DFT results

monoclinic hafnium oxide (P2₁/c, monoclinic), Hg_Hf center, spin-polarized, total moment 0 μB at charge state +2 and 1 μB at charge state +1; HISS (remark: such values missed their lab check); emission width at 0 K (electron capture at charge +2) 0.55 eV
Cu (copper) (Fm-3m, cubic), Ru_Cu-N_i pair, 3.12 Å pair in a 108-site cell, 3 host atoms common to both first shells, N–Cu coordination number 6; RPBE on rescaled r²SCAN geometries (remark: not checked against measurements); binding energy (positive if they attract) -0.102 eV
gaseous Co(CO)(NCMe), name: (acetonitrile)(carbonyl)cobalt; ωB97M-V//ωB97X-D3(BJ) (remark: not checked against measurements; a ground state's spin is unsure; spin-contaminated); adiabatic electron affinity 0.33 eV
InGaZnO₄ (amorphous, low density, 5.24 g/cm³), O atom (neighbours Ga at 1.87 Å (which has 3 O), In at 2.11 Å (4 O), In at 2.22 Å (4 O); 2.26 Å from the defect) at an O vacancy holding one H (charge +1; as H on metal; the missing O was bonded to 1 In, 1 Ga and 1 Zn; nearest metals Ga at 1.6 Å, Zn at 2.1 Å, In at 2.5 Å, Zn at 3.0 Å and In at 3.6 Å); LAK ΔSCF on r²SCAN geometries (remark: not checked against measurements; a learned potential made the glass; without the cell's charged background, about 0.2 eV higher per unit of positive charge); core-level O 1s binding-energy shift (relative to its element's mean in the defect-free film) 0.29 eV
clean CoSi₂(111) surface with Si–Co–Si trilayer termination, surface Co atom (bonded to 7 Si, and to Cl of the adsorbate; 0.5 Å below the adsorbate-free surface's top heavy atom) beside reacted SiH2Cl2 (split into ClH2Si (on Co and Si) and Cl (on Co and Si)), θ = 0.91 nm⁻²; r²SCAN ΔSCF on r²SCAN+rVV10 geometries (remark: its lab check passed, but had no case like this; other products may be lower); core-level Co 2p3/2 binding-energy shift (relative to the substrate's own line) -0.29 eV; initial-state part of the Co 2p3/2 shift (relative to the substrate's own line) -0.13 eV; final-state (screening) part of the Co 2p3/2 shift (relative to the substrate's own line) -0.16 eV
amorphous SiBCN with 8% H and one added Mo atom, in charge state +2, EF = (E_VBM + E_CBM)/2, averaged over the most favourable site per cell; DD-PBE0 on r²SCAN geometries (remark: not checked against measurements; the glass is a bond-switching model; charge or spin leaves the guest in some cells; the guest binds to a flaw of the glass in some cells; the glass settled further in some cells); solution energy (against a free Mo atom) -3.33 eV
hydrogen-covered (100) face of Si₀.₅Ge₀.₅ (2×1 phase, one H bound to each dimer atom), band of the antisymmetric Hf-Cl stretch of Cl bonded to Hf (2 modes per cell) at the reacting site after the step Si-H* + HfCl4 → Si-HfCl3* + HCl, slab model with a cell area of 1.2 nm²; r²SCAN+rVV10 (remark: not checked against measurements; this method's intensities are noisy on Si and Ge, and weak ones by twofold or more; one random arrangement of the alloy; the product may have lower forms); infrared intensity (per cell, field normal to the surface) 2.4 km/mol
aqueous scission of the silicon–nitrogen bond in Si(CH₃)(NH₂)₂-NHSiH₃ (a molecular model for SiCN) by HF in the presence of H₃O⁺, with 3 extra water molecules treated explicitly, 1 mol L⁻¹ preassembled etchant, via an associative pathway; r²SCAN-D4/SMD//B3LYP-D4 (remark: this method missed its lab check; no saddle was found, so a constrained structure stands in for it); Gibbs energy of the fourth transition state relative to the separated reactants (Si-N breaks, 25 °C) -64.1 kJ/mol
loss of H⁺ from [NiF₃(H₂O)₃]⁻ to give [NiF₃(OH)(H₂O)₂]²⁻ in aqueous solution; PBE0-D3(BJ)/SMD//B3LYP-D4 with no outer waters and a literature proton hydration energy (remark: the same calculation in ωB97M-V/SMD missed its lab check; the method's mean absolute error on like measurements is 4.1 log units; a species may have a lower form); pKa at 25 °C 17.8
hydrogenated amorphous silicon carbonitride (SiCN:H) with 21% H (modelled as Si46N32C26H28), one CH4 molecule, at one cell's bottleneck, in a ring of 10 Si, 4 C and 6 N atoms, centred 1.18 Å from the nearest atom of the undisturbed glass, closest contact H to H 1.65 Å, at the transition state; r²SCAN+rVV10 (remark: the glass is a bond-switching model; for the intact gas, which may also react with the glass); harmonic wavenumber of the guest with the glass held still (highest mode) 3300 cm-1; harmonic wavenumber of the guest with the glass held still (2nd highest mode) 3250 cm-1; harmonic wavenumber of the guest with the glass held still (3rd highest mode) 3150 cm-1; harmonic wavenumber of the guest with the glass held still (4th highest mode) 3040 cm-1; harmonic wavenumber of the guest with the glass held still (5th highest mode) 1560 cm-1; harmonic wavenumber of the guest with the glass held still (6th highest mode) 1540 cm-1
clean Si(100)-p(2×2) buckled-dimer surface after addition of 3.4 Cl atoms per nm², recoil ejection of SiCl from the surface, 1.18 nm² cell, 0 K, one simulation of a 9.252 eV kick along the outward normal to the whole SiCl unit, which is anchored by 3 Si-Si bonds and whose Si sits 1.94 Å below the top atom; r²SCAN molecular dynamics; magnetic moment within the SiCl's atomic spheres (at 9.83 fs) 0.00 μB; magnetic moment within the SiCl's atomic spheres (at 20.48 fs) 0.00 μB; magnetic moment within the SiCl's atomic spheres (at 34.36 fs) 0.00 μB; magnetic moment within the SiCl's atomic spheres (at 51.15 fs) 0.00 μB; magnetic moment within the SiCl's atomic spheres (at 69.59 fs) 0.02 μB; magnetic moment within the SiCl's atomic spheres (at 93.03 fs) 0.12 μB
surface reaction CH₃OH(ads) + F(ads) → CH₃O(ads) + HF(ads) on Mo(110) bearing 10.7 preadsorbed F per nm², periodic surface cell of 1.12 square nanometres; rev-vdW-DF2 (remark: the layer has a lower arrangement that the search missed); O-H distance in the transition state (breaking bond) 1.89 Å; H-F distance in the transition state (forming bond) 0.95 Å; magnitude of the transition state's imaginary frequency (rigid slab) 167 cm-1; net Bader charge on the adsorbate in the transition state -0.54 e; zero-point correction to the forward barrier -0.08 eV